LaMgGeI in R-3m; r²SCAN+D3(BJ); calculated band gap: 1.1 eV
Co3Pt2PdNi6 in Pmm2; DFT-HSE06 (remark: doubtful: it includes the strain energy of another functional's geometry); enthalpy of formation: -0.2 eV/atom